Calculated properties

When Mg2SiB6 (P6/mmm) is calculated with DFT (r2SCAN), the formation energy is 0.06 eV atom⁻¹.